First-principles data

formula & case & theory & remark & min(a_pc, b_pc, c_pc) [Å] & intermediate edge length of the pseudocubic cell [Å] & longest pseudocubic lattice constant [Å] \\
\hline
t-Hf0.75Zr0.25O2:Ga (P42/nmc) with 12.5% Ga on the cation sublattice and 3.12% charge-compensating V_O on the O sublattice & zero external stress, random alloy modelled by one Hf21Zr7Ga4O62 SQS & r²SCAN & not checked against measurements; the tetragonal cell is distorted, and is tetragonal only on average & 5.046 & 5.092 & 5.139 \\
antipolar orthorhombic Pbca HfO2 with an aluminum cation fraction of 12.5% and a compensating oxygen-vacancy concentration of 3.12% of O sites & 0% biaxial strain relative to the polar phase's (001) plane, lowest-energy orientation for this phase, one Hf28Al4O62 SQS cell & r²SCAN & not checked against measurements & 4.982 & 4.999 & 5.278 \\